According to HSE06, a rock-salt CsCl(110) slab (film thickness 14.6 Å) has a computed smallest direct gap of 5.435 eV. In experiments on bulk CsCl (Pm-3m), the band gap is 8.3 eV.